Simulation summary

According to r²SCAN+rVV10, SiCl4 adsorbate on non-crystalline Al2O3 with an areal density of 7.2 OH groups per nm² (molecular adsorption, coverage 0.90 nm⁻²) (remark: one small patch, and a learned potential made the glass; the surface is metastable, as it has a lower form; a bond of the surface opens) has a deformation energy of the surface of 0.62 eV, a deformation energy of the adsorbate of 2.57 eV, an interaction energy of the deformed adsorbate and surface of -4.04 eV, a nonlocal dispersion term of the adsorption energy of -0.41 eV, a zero-point energy change on adsorption of 0.02 eV and a highest harmonic wavenumber of the adsorbate of 778 cm-1.

According to r²SCAN+rVV10, SiH3(NMe2) adsorbed on bare C54-TiSi2(001) (coverage 0.64 per nm², intact) (remark: the thin slab distorts; the surface is metastable, as it has a lower form) has a deformation energy of the surface of 0.41 eV, a deformation energy of the adsorbate of 3.02 eV, an interaction energy of the deformed adsorbate and surface of -5.14 eV and a nonlocal dispersion term of the adsorption energy of -0.45 eV.

According to r²SCAN+rVV10, InMe3 adsorbed on bare Si(100), with buckled dimers (p(2×2)) (coverage 0.85 per nm², intact) (remark: at best metastable, as a reacted form is lower in r2SCAN+rVV10) has a deformation energy of the surface of 0.17 eV, a deformation energy of the adsorbate of 0.15 eV, an interaction energy of the deformed adsorbate and surface of -1.03 eV and a nonlocal dispersion term of the adsorption energy of -0.34 eV.

At the r²SCAN+rVV10 level, Ti(NMe2)4 adsorbed on Si0.5Ge0.5(100)-(2×1), with one Cl on each dimer atom (coverage 0.82 per nm², intact) (remark: the gap nearly closes, so it's sensitive to the cell and method; one random arrangement of the alloy; at best metastable, as a reacted form is lower in r2SCAN+rVV10) shows a deformation energy of the surface of 0.00 eV, a deformation energy of the adsorbate of 0.02 eV, an interaction energy of the deformed adsorbate and surface of -0.61 eV and a nonlocal dispersion term of the adsorption energy of -0.45 eV.

At the r²SCAN+rVV10 level, CO2 on a free-standing MoS2 monolayer (molecular adsorption, coverage 0.72 nm⁻²) shows a deformation energy of the surface of 0.00 eV, a deformation energy of the adsorbate of 0.00 eV, an interaction energy of the deformed adsorbate and surface of -0.18 eV, a nonlocal dispersion term of the adsorption energy of -0.12 eV, a zero-point energy change on adsorption of 0.01 eV and a highest harmonic wavenumber of the adsorbate of 2404 cm-1.

At the r²SCAN+rVV10 level, AlMe2Cl adsorbed on β-Si3N4(0001) with 6.0 F and 6.0 NH per nm² (coverage 0.67 per nm², intact) shows a deformation energy of the surface of 0.12 eV, a deformation energy of the adsorbate of 0.14 eV, an interaction energy of the deformed adsorbate and surface of -1.16 eV and a nonlocal dispersion term of the adsorption energy of -0.32 eV.

According to r²SCAN+rVV10, H2 adsorbate on clean α-quartz SiO2(0001), siloxane-terminated (molecular adsorption, coverage 0.70 nm⁻²) has a deformation energy of the surface of 0.00 eV, a deformation energy of the adsorbate of 0.00 eV, an interaction energy of the deformed adsorbate and surface of -0.04 eV, a nonlocal dispersion term of the adsorption energy of -0.03 eV, a zero-point energy change on adsorption of 0.04 eV and a highest harmonic wavenumber of the adsorbate of 4406 cm-1.

At the r²SCAN+rVV10 level, TaF5 adsorbed on hydroxylated anatase TiO2(001) with 4.7 × 10¹⁴ terminal OH per cm² (molecular adsorption, coverage 0.78 nm⁻²) (remark: partly dissociated, with a bond stretched by over 18%; the real surface's reconstruction is left out; a bond of the surface opens) shows a deformation energy of the surface of 4.29 eV, a deformation energy of the adsorbate of 3.56 eV, an interaction energy of the deformed adsorbate and surface of -10.15 eV, a nonlocal dispersion term of the adsorption energy of -0.44 eV, a zero-point energy change on adsorption of 0.03 eV and a highest harmonic wavenumber of the adsorbate of 825 cm-1.

According to r²SCAN+rVV10, WF6/Ti(0001), clean surface (molecular adsorption, coverage 0.84 nm⁻²) (remark: partly dissociated, with a bond stretched by over 18%; the slab's magnetism is unchecked; the slab's magnetism is probably much exaggerated; at best metastable, as a reacted form is lower in r2SCAN+rVV10) has a deformation energy of the surface of 0.11 eV, a deformation energy of the adsorbate of 4.45 eV, an interaction energy of the deformed adsorbate and surface of -7.72 eV and a nonlocal dispersion term of the adsorption energy of -0.36 eV.

At the r²SCAN+rVV10 level, HCl on the bare IrO2(110) surface (molecular adsorption, coverage 0.83 nm⁻²) (remark: the search probably missed a loosely bound state; distant slab atoms move, so it may depend on the cell's size; the thin slab distorts; at best metastable, as a reacted form is lower in r2SCAN+rVV10; a bond of the surface opens) shows a deformation energy of the surface of 3.75 eV, a deformation energy of the adsorbate of 0.05 eV, an interaction energy of the deformed adsorbate and surface of -0.54 eV, a nonlocal dispersion term of the adsorption energy of -0.24 eV, a zero-point energy change on adsorption of 0.04 eV and a highest harmonic wavenumber of the adsorbate of 2050 cm-1.

According to r²SCAN+rVV10, aniline adsorbed on bare RuO2(110) (molecular adsorption, coverage 0.85 nm⁻²) (remark: the slab's magnetism is unchecked; the slab's magnetism is probably much exaggerated) has a deformation energy of the surface of 0.17 eV, a deformation energy of the adsorbate of 0.10 eV, an interaction energy of the deformed adsorbate and surface of -2.77 eV and a nonlocal dispersion term of the adsorption energy of -0.62 eV.

At the r²SCAN+rVV10 level, EtNH2 adsorbed on bare W(110) (molecular adsorption, coverage 0.88 nm⁻²) shows a deformation energy of the surface of 0.13 eV, a deformation energy of the adsorbate of 0.02 eV, an interaction energy of the deformed adsorbate and surface of -1.74 eV and a nonlocal dispersion term of the adsorption energy of -0.31 eV.

At the r²SCAN+rVV10 level, SiMe3(OEt) adsorbed on Co(0001), with a full layer of H in fcc hollows (molecular adsorption, coverage 1.19 nm⁻²) shows a deformation energy of the surface of 0.00 eV, a deformation energy of the adsorbate of 0.02 eV, an interaction energy of the deformed adsorbate and surface of -0.57 eV and a nonlocal dispersion term of the adsorption energy of -0.46 eV.

At the r²SCAN+rVV10 level, MoCl5 adsorbed on bare TiN(100) (coverage 0.86 per nm², intact) shows a deformation energy of the surface of 1.16 eV, a deformation energy of the adsorbate of 2.03 eV, an interaction energy of the deformed adsorbate and surface of -9.76 eV, a nonlocal dispersion term of the adsorption energy of -0.75 eV, a zero-point energy change on adsorption of 0.04 eV and a highest harmonic wavenumber of the adsorbate of 359 cm-1.

According to r²SCAN+rVV10, the ZnCl2 + bare wurtzite ZnO(10-10) system (molecular adsorption, coverage 0.75 nm⁻²) has a deformation energy of the surface of 1.08 eV, a deformation energy of the adsorbate of 0.81 eV, an interaction energy of the deformed adsorbate and surface of -4.83 eV, a nonlocal dispersion term of the adsorption energy of -0.36 eV, a zero-point energy change on adsorption of 0.02 eV and a highest harmonic wavenumber of the adsorbate of 329 cm-1.

According to r²SCAN+rVV10, MeOH adsorbed on fluorinated monoclinic HfO2(-111), with 18.3 F per nm² (coverage 0.76 per nm², intact) (remark: the surface is metastable, as it has a lower form; a bond of the surface opens) has a deformation energy of the surface of 0.64 eV, a deformation energy of the adsorbate of 0.05 eV, an interaction energy of the deformed adsorbate and surface of -2.03 eV, a nonlocal dispersion term of the adsorption energy of -0.24 eV, a zero-point energy change on adsorption of 0.10 eV and a highest harmonic wavenumber of the adsorbate of 3398 cm-1.

According to r²SCAN+rVV10, NO/Mo(110), clean surface (molecular adsorption, coverage 0.89 nm⁻²) has a deformation energy of the surface of 0.24 eV, a deformation energy of the adsorbate of 2.49 eV, an interaction energy of the deformed adsorbate and surface of -6.69 eV, a nonlocal dispersion term of the adsorption energy of -0.20 eV, a zero-point energy change on adsorption of 0.03 eV and a highest harmonic wavenumber of the adsorbate of 729 cm-1.

At the r²SCAN+rVV10 level, C2H2/Rh(111), clean surface (molecular adsorption, coverage 1.01 nm⁻²) shows a deformation energy of the surface of 0.17 eV, a deformation energy of the adsorbate of 2.85 eV, an interaction energy of the deformed adsorbate and surface of -6.12 eV, a nonlocal dispersion term of the adsorption energy of -0.28 eV, a zero-point energy change on adsorption of 0.07 eV and a highest harmonic wavenumber of the adsorbate of 3097 cm-1.

According to r²SCAN+rVV10, pyridine adsorbed on Ru(0001), with a quarter layer of O in hcp hollows (2×2) (molecular adsorption, coverage 0.99 nm⁻²) has a deformation energy of the surface of 0.10 eV, a deformation energy of the adsorbate of 0.02 eV, an interaction energy of the deformed adsorbate and surface of -1.72 eV and a nonlocal dispersion term of the adsorption energy of -0.45 eV.

According to r²SCAN+rVV10, MoF6 adsorbed on bare NiSi(010), in the setting Pnma, whose b is the shortest axis (coverage 0.89 per nm², intact) (remark: partly dissociated, with a bond stretched by over 18%; the thin slab distorts; the surface is metastable, as it has a lower form; at best metastable, as a reacted form is lower in r2SCAN+rVV10) has a deformation energy of the surface of 0.16 eV, a deformation energy of the adsorbate of 3.37 eV, an interaction energy of the deformed adsorbate and surface of -7.08 eV and a nonlocal dispersion term of the adsorption energy of -0.33 eV.

At the r²SCAN+rVV10 level, CoCp(CO)2 adsorbed on bare AlN(10-10) (molecular adsorption, coverage 1.08 nm⁻²) shows a deformation energy of the surface of 1.34 eV, a deformation energy of the adsorbate of 2.21 eV, an interaction energy of the deformed adsorbate and surface of -7.09 eV and a nonlocal dispersion term of the adsorption energy of -0.60 eV.

According to r²SCAN+rVV10, Si2Cl6 on the bare MgO(100) surface (molecular adsorption, coverage 0.71 nm⁻²) (remark: a bond of the surface opens) has a deformation energy of the surface of 1.54 eV, a deformation energy of the adsorbate of 3.42 eV, an interaction energy of the deformed adsorbate and surface of -6.75 eV and a nonlocal dispersion term of the adsorption energy of -0.59 eV.

According to r²SCAN+rVV10, HF/Nb(110), clean surface (molecular adsorption, coverage 0.81 nm⁻²) (remark: at best metastable, as a reacted form is lower in r2SCAN+rVV10) has a deformation energy of the surface of 0.06 eV, a deformation energy of the adsorbate of 0.08 eV, an interaction energy of the deformed adsorbate and surface of -0.56 eV, a nonlocal dispersion term of the adsorption energy of -0.09 eV, a zero-point energy change on adsorption of 0.00 eV and a highest harmonic wavenumber of the adsorbate of 2941 cm-1.

According to r²SCAN+rVV10, atomic Cl adsorbed on bare Ge(111), with adatoms and rest atoms (2×2) (coverage 0.60 per nm²) (remark: the gap nearly closes, so it's sensitive to the cell and method) has a deformation energy of the surface of 0.69 eV, an interaction energy of the deformed adsorbate and surface of -4.08 eV, a nonlocal dispersion term of the adsorption energy of -0.10 eV, a zero-point energy change on adsorption of 0.03 eV and a highest harmonic wavenumber of the adsorbate of 368 cm-1.